## reaction N2* → 2 N* on N/Ti-terminated TiN(100)
rev-vdW-DF2 results
remark: this method missed its lab check; a much lower path may exist
forward barrier Ea,fwd, referenced to the adsorbed reactant: 3.58 eV
Ea,app (from the gas-phase reactant): 3.12 eV

## RuCl_ads → Ru_ads + Cl_ads on RuAl(100), Al-terminated
harmonic transition-state theory on r2SCAN+rVV10//rev-vdW-DF2 results
remark: the same calculation in rev-vdW-DF2 missed its lab check on barriers
log10 of the rate constant of the forward reaction in s⁻¹ at 200 °C: 5.9
log10 of the rate constant of the forward reaction in s⁻¹ at 300 °C: 7.0
log10 of the rate constant of the forward reaction in s⁻¹ at 400 °C: 7.8
log10 of the reverse rate coefficient in s⁻¹ per surface site at 300 °C, for unit coverages of the reacting species: 8.1

## cubic boron nitride, substitutional tantalum on the boron site, neutral charge state, spin magnetic moment 2 μB
r2SCAN + T-matrix results
remark: not checked against measurements; leaves out scattering by the defect's spin or reorientation
phonon frequency at the scattering resonance: 2.9 THz

## a-Si2N2O surface with 1.7 NH2 nm⁻², 3.4 OH nm⁻² and 3.4 NH nm⁻², reaction Ru(tmm)(CO)3 → Ru(tmm)(CO)2* + CO (Ru(tmm)(CO)3 = tricarbonyl(trimethylenemethane)ruthenium), 1.18 nm² slab cell, gas phase at 10 Pa
transition-state theory on r2SCAN+rVV10 results
remark: this method missed its lab check on sticking probabilities; its edge-sharing tetrahedra may be unusually reactive; one patch of a glass that a learned potential made; the slab has a lower form; with estimated vibrations
log10 of the site-normalised net rate (s⁻¹) at 150 °C, parallel reactions not considered: -12.1
log10 of the site-normalised net rate (s⁻¹) at 250 °C, parallel reactions not considered: -9.8
log10 of the site-normalised net rate (s⁻¹) at 350 °C, parallel reactions not considered: -8.2
log10 of the site-normalised net rate (s⁻¹) at 450 °C, parallel reactions not considered: -7.0

## hydroxylated monoclinic HfO2(001), with 7.6 bridging OH per nm², surface O atom (bonded to 2 Hf, and to Hf of the adsorbate; 0.2 Å below the adsorbate-free surface's top heavy atom) beside the adsorbed product of the step O-Hf(NEtMe)3* + H2O → O-Hf(NEtMe)2(OH)* + HNEtMe (earlier: Hf(NEtMe)4 binds at O-H and loses NEtMe as HNEtMe), coverage 0.95 per nm²
r2SCAN on r2SCAN+rVV10 geometries results
remark: the product may have lower forms
Bader atomic charge q(O) in the electronic ground state: -1.30 e
Bader charge on core-ionised O, counting the hole's positive charge: -0.79 e

## amorphous phase of In-Ga-Zn-O with 2:1:1 cation stoichiometry, O atom (bonded to 3 In; 3.07 Å from the defect) at an O vacancy (charge 0; the missing O was bonded to 3 In and 1 Ga; nearest metals In at 1.8 Å, Ga at 1.9 Å, In at 2.6 Å, In at 3.4 Å and In at 3.6 Å)
r2SCAN meta-GGA results
remark: such values missed their lab check; a learned potential made the glass
oxygen-17 quadrupolar coupling C_Q: 4.99 MHz
EFG asymmetry parameter η: 0.71

## NaCl-type GaN with Hf on 6.25% of cation sites, compensated by 2.08% cation-site vacancies, σ = 0, single SQS configuration, Ga44Hf3N48
r2SCAN+rVV10 results
remark: this method missed its lab check
E − Ewz: 718.0 meV per formula unit

## conversion of [NbO(OH)3(H2O)2] to [NbO(H2PO4)(OH)2(H2O)2] in water with uptake of H3PO4 and release of H2O, ligand, in any protonation state: phosphate
r2SCAN-D4/SMD//B3LYP-D4 with 12 explicit outer waters results
remark: not checked against measurements, and ωB97M-V/SMD's mean absolute error on binding constants is 1.8 log units
log K at 25 °C: 2.4

## amorphous Al2O3 with 7.2 OH per nm², reaction C3H4F3S* + H* → CF3C2H4SH at a full inhibitor layer of CF3C2H4SH (bound by CF3C2H4SH + OH* → C3H4SF3* + H2O; 2.7 per nm²), 1.11 nm² cell
transition-state theory on ωB97M-V//r2SCAN+rVV10 results
remark: r2SCAN+rVV10 missed its lab check on layers' densities and losses; one patch of a glass that a learned potential made; the loss may only thin the layer; the slab has a lower form
log10 of the site-normalised net rate (s⁻¹) at 150 °C, parallel reactions not considered: 6.7
log10 of the site-normalised net rate (s⁻¹) at 250 °C, parallel reactions not considered: 9.0
log10 of the site-normalised net rate (s⁻¹) at 350 °C, parallel reactions not considered: 10.4
log10 of the site-normalised net rate (s⁻¹) at 450 °C, parallel reactions not considered: 11.1

## Cl interstitial in amorphous In-Ga-Zn-O (In:Ga:Zn = 4:1:1), at a site where it rests at charge -1 as a chloride ion, with Cl bonded to Ga at 2.57 Å, Zn at 2.72 Å, Zn at 2.82 Å, In at 2.82 Å, Fermi level at the conduction band minimum, against ½Cl2
HSE06 (relaxed in HSE06) results
remark: a learned potential made the glass; not checked against measurements; one site in one model
defect formation energy E^f[X^q] for q = -1: -0.62 eV

## the gas-phase dissociation C2F5I → C2F5 + I, parent molecule: pentafluoroiodoethane
B2GP-PLYP-D3(BJ)//ωB97X-D3(BJ) results
remark: not checked against measurements
dissociation energy at 0 K: 2.14 eV

## Si (silicon), substitutional aluminum dopant complexed with a substitutional boron dopant, charge -1, C3v symmetry, local vibrational mode: the only one, 2-fold degenerate
r2SCAN meta-GGA results
remark: a nearby empty level may soften the modes too much
Δω_harm (¹¹B→¹⁰B at defect B): 25.0 1/cm

## clean Ru(0001), ordered monolayer of the alkyne C20H38 (R-C≡CH → RCC* + ½ H2, R = octadecyl), surface density 5.29 molecules per nm², 1 in each cell
BEEF-vdW on rev-vdW-DF2 geometries results
remark: not checked against measurements
grafting energy per molecule from the vapour onto the ungrafted surface (favourable when negative): -3.26 eV
φ (uncoated substrate): 5.23 eV

## gaseous Mo(CO)⁻, quartet, anion of: carbonylmolybdenum
ωB97X-D3(BJ) results
remark: a ground state's spin is unsure
harmonic wave number ν̃ of vibration 1 of 4 in order of increasing energy: 351 1/cm
harmonic wave number ν̃ of vibration 2 of 4 in order of increasing energy: 352 1/cm
harmonic wave number ν̃ of vibration 3 of 4 in order of increasing energy: 476 1/cm
harmonic wave number ν̃ of vibration 4 of 4 in order of increasing energy: 1854 1/cm

## gaseous IrClBr⁺, quintet, cation of: bromochloroiridium
B2GP-PLYP-D3(BJ)//ωB97X-D3(BJ) results
remark: a ground state's spin is unsure
ΔE_elec(triplet − quintet): 0.13 eV

## gaseous RhMeF, name: fluoro(methyl)rhodium
ωB97M-V//ωB97X-D3(BJ) results
Rh 4d weight in the hole orbital created by vertical ionization: 87 %
F 2p weight in the hole orbital created by vertical ionization: 12 %
root-mean-square orbital radius r_rms of the electron removed by vertical ionization: 1.1 Å

## COH_ads → CO_ads + H_ads on silicon-terminated tetragonal WSi2(112)
rev-vdW-DF2 results
remark: this method missed its lab check
forward barrier Ea,fwd, referenced to the adsorbed reactant: 0.72 eV

## 2,2,6,6-tetramethyl-3,5-heptanedione (enol) adsorbed on amorphous SiO2 with 2.1 OSiMe3 and 2.1 OH per nm², molecular adsorption, coverage 0.69 nm⁻²
rev-vdW-DF2//r2SCAN+rVV10 results
remark: not checked against measurements; distant slab atoms move, so it may depend on the cell's size; one small patch, and a learned potential made the glass; the surface is metastable, as it has a lower form; at best metastable, as a reacted form is lower in r2SCAN+rVV10
energy of adsorption, negative when adsorption is favorable: -0.77 eV

## β-Si3N4(0001) with 6.0 F and 6.0 NH per nm², recoil ejection of SiF from the surface, kick 25° from the outward normal at a random open azimuth to the group SiF as a whole, which has 3 Si-N bonds to the surface and whose Si lies 1.28 Å below the highest atom, 1.50 nm² cell at 0 K, one trajectory after a recoil of 21.89 eV
r2SCAN molecular dynamics results
magnetic moment enclosed by the atom-centred spheres of the SiF at a simulation time of 6.69 fs: 0.00 μ_B
magnetic moment enclosed by the atom-centred spheres of the SiF at a simulation time of 12.6 fs: 0.00 μ_B
magnetic moment enclosed by the atom-centred spheres of the SiF at a simulation time of 21.06 fs: 0.36 μ_B
magnetic moment enclosed by the atom-centred spheres of the SiF at a simulation time of 30.51 fs: 0.24 μ_B
magnetic moment enclosed by the atom-centred spheres of the SiF at a simulation time of 41.41 fs: 0.04 μ_B
magnetic moment enclosed by the atom-centred spheres of the SiF at a simulation time of 54.11 fs: 0.00 μ_B

## amorphous phase of In-Ga-Zn-O with 3:1:1 cation stoichiometry, O atom (bonded to 2 In, 1 Ga and 1 Zn; 3.92 Å from the defect) at interstitial H (charge -1; as H on metal; nearest metals In at 1.9 Å, In at 1.9 Å, Ga at 2.7 Å, Zn at 3.0 Å and Zn at 3.0 Å)
r2SCAN meta-GGA results
remark: such values missed their lab check; a learned potential made the glass; usually not the lowest form at this charge; includes a lasting rearrangement of the glass
oxygen-17 quadrupolar coupling C_Q: 2.50 MHz
EFG asymmetry parameter η: 0.76

## gaseous InH(OH)2, name: hydridodihydroxoindium
ωB97M-V//ωB97X-D3(BJ) results
O 2p weight in the hole orbital created by vertical ionization: 98 %
root-mean-square orbital radius r_rms of the electron removed by vertical ionization: 1.8 Å

## isolated neutral Ru–Cs atom pair, lowest electronic state found, classical scattering, repulsive part of the potential, Cs projectile on a stationary Ru target, lab-frame energy
scalar-relativistic r2SCAN results
remark: not checked against measurements
Sn at 231 eV: 611 eV Å²
Sn at 694 eV: 1200 eV Å²
Sn at 2315 eV: 2250 eV Å²
Sn at 6945 eV: 3670 eV Å²

## the reaction Ti(C2H4)I3* → TiI3* + C2H4* on Al-terminated γ-TiAl(110)
harmonic transition-state theory on rev-vdW-DF2 results
remark: this method missed its lab check on barriers
log10 of the rate constant of the forward reaction in s⁻¹ at 200 °C: 8.2
log10 of the rate constant of the forward reaction in s⁻¹ at 300 °C: 9.1
log10 of the rate constant of the forward reaction in s⁻¹ at 400 °C: 9.7
log10 of the reverse rate coefficient in s⁻¹ per surface site at 300 °C, for unit coverages of the reacting species: 11.4

## monoclinic zirconium dioxide, interstitial palladium
HSE06 hybrid DFT results
remark: a lower state may be missing; a charge may not be stable; this method missed its lab check on levels
300 K emission peak width (FWHM) for capture of a VBM hole by the +1 charge state: 0.74 eV

## gaseous Mo(allyl), name: (allyl)molybdenum
B2GP-PLYP-D3(BJ)//ωB97X-D3(BJ) results
remark: not checked against measurements; a ground state's spin is unsure
EA_adiab: 0.56 eV
vertical photodetachment energy of the anion: 0.54 eV

## appearance of Br⁺ from gaseous LuBr3 under electron impact (co-products: LuBr2 + 2 e⁻)
PBE0-D3(BJ)//ωB97X-D3(BJ) results
remark: not checked against measurements
reaction threshold energy from thermochemistry at 0 K: 16.24 eV

## gaseous GeF4(NH3), name: amminetetrafluorogermanium
ωB97X-D3(BJ) results
Ge–F interatomic distance (central atom to ligand): 1.725 Å
Ge–N distance: 2.116 Å
smallest F–Ge–F bond angle: 97 °
θ_max(F–Ge–F): 119 °
F-Ge-N bond angle (min.): 83 °
maximum F–Ge–N valence angle: 180 °

## NO(ads) on Al3Ti(110) with Al termination
RPBE//rev-vdW-DF2 results
remark: the same calculation in rev-vdW-DF2 missed its lab check
Ead (negative = bound): -2.03 eV
formation energy referenced to gas-phase NH3, H2O and H2: 2.07 eV

## InAs (indium arsenide), substitutional phosphorus on the arsenic site, charge-neutral
r2SCAN + T-matrix results
remark: not checked against measurements; the host's gap nearly or wholly closes in this functional
phonon frequency at the scattering resonance: 2.4 THz

## (Zn, Mo)-codoped t-ZrO2 (P42/nmc) with dopants on 3.12% and 3.12% of cation sites, respectively, σ = 0, single SQS configuration, Zr30ZnMoO64
GGA-PBEsol results
remark: the same calculation in r2SCAN+rVV10 missed its lab check
εr^S (static, mean): 48.6
lowest principal static dielectric constant at constant strain: 21.0
intermediate principal value of the clamped static dielectric tensor: 60.6
largest principal static dielectric constant at fixed strain: 64.2

## unsupported (110) thin film of fluorite-structured CeO2 (Fm-3m) with 8 cation layers, 2 O adsorbed as peroxide per 42 Å² cell on each surface
r2SCAN+rVV10 results
remark: not checked against measurements
average surface M–O_3c bond length: 2.25 Å
average Bader charge of surface O_3c: -1.14 e
mean bond length of peroxide O bound to 2 cations (at the surface): 2.43 Å
mean Bader charge of peroxide O bound to 2 cations (at the surface): -0.58 e
mean bond length of peroxide O bound to 3 cations (at the surface): 2.39 Å
mean Bader charge of peroxide O bound to 3 cations (at the surface): -0.66 e

## As2Se3 (arsenic selenide) [#12], substitutional germanium on the arsenic site, at the 4i position with 6 Se nearest neighbours at 2.68 Å on average
HSE06 hybrid DFT results
nearest-neighbour Ge–Se distance, charge state +1: 2.36 Å
germanium displacement from the lattice site in the +1 charge state: 0.83 Å
nearest-neighbour Ge–Se distance, charge state -1: 2.64 Å
germanium displacement from the lattice site in the -1 charge state: 0.08 Å